Computed values

Pt2Si3 (No. 194), dilute solid solution of rhodium | r²SCAN | E_sol(Rh_Pt): -1.57 eV | Pt-site substitutional solution enthalpy of Rh at solute saturation: 0.47 eV | relaxation volume of Rh on the Pt site: -2.5 Å^3 | binding energy between a vacancy and substitutional rhodium on the platinum site: -0.19 eV